At the DFT-r2SCAN level, RbFe2S3 (space group Cmcm) shows an E_f of -0.93 eV/atom.
At the DFT-r2SCAN level, Si3As4 (space group P-43m, cubic) shows an elastic stiffness C11 of 111 GPa, an elastic stiffness C12 of 43.5 GPa and an elastic stiffness C44 of 57.7 GPa.
According to DFT-r2SCAN, CaMgAu (space group Pnma, orthorhombic) has an rms vibrational amplitude of Au in the a direction at 298 K of 0.107 Å, an Au rms displacement from equilibrium along b, ⟨u_b²⟩^(1/2), at 298 K of 0.104 Å and a √⟨u_c²⟩ of Au at 298 K of 0.110 Å.
According to DFT-r2SCAN, barium bromate (space group C2/c, monoclinic) (at a temperature of 300 K) has a phonon thermal conductivity of 1.2 W m-1 K-1, a phonon thermal conductivity of the isotopically pure crystal of 1.2 W m-1 K-1, a κ_L at 100 nm grain size of 1.0 W m-1 K-1, a thermal diffusivity of the lattice of 0.65 mm²/s, a C_V per unit volume of 1.78 MJ/(m³ K) and a heat-capacity-weighted mean anharmonic linewidth relative to frequency (%) of 3.8.
At the r²SCAN+SOC level, conduction electrons in HfTiS4 (space group P2/m, monoclinic) (remark: The undoped crystal's own electrons and holes change the coefficient by 10 μV/K or more up to 10¹⁹ per cm³ at 600 K and up to 10²⁰ at 900 K, and the second set's often at heavier doping and lower temperature too. Those values, of which some even have their sign reversed, hang on the gap, and on giving electrons and holes the same relaxation time. r2SCAN usually makes a gap too narrow. HSE06 gives these bands a gap of 1.08 eV) shows a maximum power factor divided by relaxation time at 300 K of 20 ×10¹⁰ W/(m K² s), a maximum power factor divided by relaxation time at 600 K of 54 ×10¹⁰ W/(m K² s) and a maximum power factor divided by relaxation time at 900 K of 79 ×10¹⁰ W/(m K² s).
At the HSE06+SOC level, conduction electrons in BaCaSi (space group Pnma, orthorhombic) shows a thermoelectric power (TEP) at 900 K with doping of 1e+18 per cubic centimetre of -299 μV K⁻¹, a thermoelectric power (TEP) at 900 K with doping of 1e+19 per cubic centimetre of -326 μV K⁻¹, a thermoelectric power (TEP) at 900 K with doping of 1e+20 per cubic centimetre of -170 μV K⁻¹ and a thermoelectric power (TEP) at 900 K with doping of 1e+21 per cubic centimetre of -80 μV K⁻¹.
According to DFT-r2SCAN, Rb2PtC2 (space group P-3m1, trigonal) has a position of the strongest infrared absorption band of 550 1/cm, an intensity of the strongest infrared line of 175 km/mol, a summed IR intensity ΣI_IR of 400 km/mol and a maximum polar-mode LO frequency ω_LO of 554 1/cm.
At the DFT-r2SCAN level, CsNaGa2H8 (space group R-3) shows a mean onsite force constant of the cesium atoms of 26 N/m, a mean onsite force constant of the sodium atoms of 26 N/m, a mean onsite force constant of the gallium atoms of 280 N/m and a mean onsite force constant of the hydrogen atoms of 83 N/m.
At the DFT-r2SCAN level, Na2MgSiO4 (space group Pc) shows a refractive index for light polarized at θ = 2° from z and φ = 180° from x of 1.547, a refractive index for light polarized at θ = 88° from z and φ = 0° from x of 1.556 and a refractive index n_b (E ∥ b) of 1.558. Experiment gives Na2MgSiO4 (isometric) a refractive index of 1.523 (at 589 nm).
At the DFT-r2SCAN level, ZnSnGe2O6 (space group C2/c, monoclinic) (remark: without LO-TO splitting) shows a highest Γ-point phonon frequency of 932 1/cm.
At the DFT-r2SCAN level, Ca2HfZrN4 (space group P2/m, monoclinic) (at a temperature of 300 K) shows a phonon thermal conductivity of 9.3 W m-1 K-1, a phonon thermal conductivity of the isotopically pure crystal of 9.4 W m-1 K-1, a κ_L at 100 nm grain size of 6.4 W m-1 K-1, a thermal diffusivity of the lattice of 3.7 mm²/s, a C_V per unit volume of 2.50 MJ/(m³ K) and a heat-capacity-weighted mean anharmonic linewidth relative to frequency (%) of 2.3.
According to r²SCAN+SOC, ZnRh2Se4 (space group Fd-3m, cubic) (remark: The undoped crystal's own electrons and holes change the coefficient by 10 μV/K or more up to 10¹⁹ per cm³ at 600 K and up to 10²⁰ at 900 K, and the second set's often at heavier doping and lower temperature too. Those values, of which some even have their sign reversed, hang on the gap, and on giving electrons and holes the same relaxation time. r2SCAN usually makes a gap too narrow. HSE06 gives these bands a gap of 1.17 eV) has an intrinsic thermopower at 300 K with a scattering rate proportional to the density of states of -1001 μV K⁻¹, an intrinsic thermopower at 600 K with a scattering rate proportional to the density of states of -504 μV K⁻¹ and an intrinsic thermopower at 900 K with a scattering rate proportional to the density of states of -344 μV K⁻¹.
According to DFT-r2SCAN, La2N2S (space group C2/c, monoclinic) has a position of the strongest infrared absorption band of 322 1/cm, an intensity of the strongest infrared line of 1002 km/mol, a summed IR intensity ΣI_IR of 4843 km/mol and a maximum polar-mode LO frequency ω_LO of 540 1/cm.
At the DFT-r2SCAN level, Ca8PtN4 (space group F-43m, cubic) shows a mean onsite force constant of the calcium atoms of 105 N/m, a mean onsite force constant of the platinum atoms of 79 N/m and a mean onsite force constant of the nitrogen atoms of 104 N/m.
According to DFT-r2SCAN, C49 zirconium disilicide has a root-mean-square displacement of Zr along one axis at 0 K of 0.032 Å and a root-mean-square displacement of Si along one axis at 0 K of 0.048 Å.
According to r²SCAN+rVV10, WMo2Te4S2 (space group P3m1, trigonal) (remark: has imaginary modes) has a frequency of the most unstable phonon mode of -9 1/cm.
At the HSE06+SOC level, electrons in SeS2 (space group C2) shows a thermoelectric power (TEP) at 600 K with doping of 1e+18 per cubic centimetre of -644 μV K⁻¹, a thermoelectric power (TEP) at 600 K with doping of 1e+19 per cubic centimetre of -447 μV K⁻¹, a thermoelectric power (TEP) at 600 K with doping of 1e+20 per cubic centimetre of -266 μV K⁻¹ and a thermoelectric power (TEP) at 600 K with doping of 1e+21 per cubic centimetre of -142 μV K⁻¹.
According to r²SCAN+rVV10, Cs2Te5 (space group Cmcm) (at 300 K) has a cutoff frequency for 50% of the phonon heat transport of 24 1/cm and a cutoff frequency for 90% of the phonon heat transport of 62 1/cm.
At the DFT-r2SCAN level, γ-LiAlSiO4 (at a temperature of 300 K) shows a cutoff frequency for 50% of the phonon heat transport of 69 1/cm and a cutoff frequency for 90% of the phonon heat transport of 194 1/cm.
According to r²SCAN+SOC, conduction electrons in Bi6Ti3TeO18 (space group P1, triclinic) has a maximum power factor divided by relaxation time at 300 K of 7.3 ×10¹⁰ W/(m K² s), a maximum power factor divided by relaxation time at 600 K of 16 ×10¹⁰ W/(m K² s) and a maximum power factor divided by relaxation time at 900 K of 20 ×10¹⁰ W/(m K² s).
According to r²SCAN+U and HSE06, Mg2TaVO6 (space group R3, rhombohedral) has a static dielectric constant κ of 21.0.
At the DFT-r2SCAN level, weberite calcium pyroantimonate shows a main Raman peak position of 624 1/cm, an area fraction of the most intense Raman line in per cent of 44, a Raman efficiency dS/dΩ of the most intense line of 160 ×10⁻⁹ per cm per sr, a spectrally integrated Raman efficiency (all bands) of 370 ×10⁻⁹ per cm per sr and a Tr(ε_∞)/3 of 3.65.
At the r²SCAN+rVV10 level, thallium(I) oxalate (space group P2_1/c, monoclinic) shows a mean onsite force constant of the thallium atoms of 44 N/m, a mean onsite force constant of the carbon atoms of 830 N/m and a mean onsite force constant of the oxygen atoms of 387 N/m.
According to r²SCAN+SOC, hole carriers in SnGe3O8 (space group Immm, orthorhombic) has a maximum power factor divided by relaxation time at 300 K of 4.8 ×10¹⁰ W/(m K² s), a maximum power factor divided by relaxation time at 600 K of 13 ×10¹⁰ W/(m K² s) and a maximum power factor divided by relaxation time at 900 K of 24 ×10¹⁰ W/(m K² s).
According to r²SCAN+U, V2WO6 (space group P4_2/mnm, tetragonal) (at a temperature of 300 K) has a median mean free path of heat carriers of 32 nm, a median group velocity of heat-carrying phonons of 3.5 km s⁻¹ and a median relaxation time τ of the heat carriers of 8.3 ps.
At the r²SCAN+rVV10 level, Ba2LuInSe5 (space group Cmc2_1, orthorhombic) (at a temperature of 600 K) shows a phonon thermal conductivity of 0.91 W m-1 K-1, a phonon thermal conductivity of the isotopically pure crystal of 0.92 W m-1 K-1, a κ_L at 100 nm grain size of 0.78 W m-1 K-1, a thermal diffusivity of the lattice of 0.65 mm²/s, a C_V per unit volume of 1.40 MJ/(m³ K) and a heat-capacity-weighted mean anharmonic linewidth relative to frequency (%) of 3.4.
According to DFT-r2SCAN, half-Heusler HfRhSb has a static dielectric constant κ of 20.6.
At the r²SCAN+rVV10 and r²SCAN level, CH3Cl3Te (space group P2_1/c, monoclinic) shows an electron polaron coupling constant α of 3.68, a stabilisation energy of the electron polaron of 104 meV, a polaron mass for electrons of 3.1 mₑ, a dimensionless Fröhlich hole–phonon coupling constant of 6.08 and an effective LO phonon energy ħω_LO of 27 meV.
According to r²SCAN+U, CuCrSbO6 (space group P4_2nm, tetragonal) has a mean onsite force constant of the copper atoms of 272 N/m, a mean onsite force constant of the chromium atoms of 356 N/m, a mean onsite force constant of the antimony atoms of 494 N/m and a mean onsite force constant of the oxygen atoms of 231 N/m.
According to r²SCAN+SOC, electrons in FeSbSe (space group P21/c) (remark: The undoped crystal's own electrons and holes change the coefficient by 10 μV/K or more up to 10¹⁹ per cm³ at 600 K and up to 10²⁰ at 900 K, and the second set's often at heavier doping and lower temperature too. Those values hang on the gap, and on giving electrons and holes the same relaxation time. r2SCAN usually makes a gap too narrow) has a thermoelectric power (TEP) at 600 K with doping of 1e+18 per cubic centimetre of -332 μV K⁻¹, a thermoelectric power (TEP) at 600 K with doping of 1e+19 per cubic centimetre of -593 μV K⁻¹, a thermoelectric power (TEP) at 600 K with doping of 1e+20 per cubic centimetre of -413 μV K⁻¹ and a thermoelectric power (TEP) at 600 K with doping of 1e+21 per cubic centimetre of -219 μV K⁻¹.
According to r²SCAN+SOC, ScB2C2 (space group Pbam, orthorhombic) (remark: The undoped crystal's own electrons and holes change the coefficient by 10 μV/K or more up to 10²¹ per cm³ at 300 K, up to 10²¹ at 600 K and up to 10²¹ at 900 K, and the second set's often at heavier doping and lower temperature too. Those values, of which some even have their sign reversed, hang on the overlap, and on giving electrons and holes the same relaxation time. r2SCAN can close a real gap) has a Seebeck coefficient S_c of the undoped material at 300 K of -4 μV K⁻¹, a Seebeck coefficient S_c of the undoped material at 600 K of -7 μV K⁻¹ and a Seebeck coefficient S_c of the undoped material at 900 K of -10 μV K⁻¹.
According to HSE06+SOC, conduction electrons in BaSn2S5 (space group Pccn, orthorhombic) has a maximum S²σ/τ at 300 K for abs(S) ≥ 100 μV/K of 2.6 ×10¹⁰ W/(m K² s) and a maximum S²σ/τ at 600 K for abs(S) ≥ 100 μV/K of 7.2 ×10¹⁰ W/(m K² s).